Nb4Cu2O11 in C2/m / DFT (PBEsol) / Cu-site bond distance averaged over the first neighbor shell: 1.943 Å